Simulation summary

1. 400-nm-thick Hg-containing Ga21In15N36 with a background doping of 2 × 10¹⁷ cm⁻³: drift-diffusion with HSE06 capture coefficients and PBE+U band edges corrected to HSE06 open-circuit potential 1.50 V
2. 400-nm-thick Cd-containing Ga20In16N36 with a background doping of 4 × 10¹⁷ cm⁻³: VASP (PBE+U) open-circuit potential 1.45 V
3. 900-nm-thick Hg-containing Ga19In17N36 with a background doping of 1 × 10¹⁷ cm⁻³: drift-diffusion with HSE06 capture coefficients and PBE+U band edges corrected to HSE06 open-circuit potential 1.36 V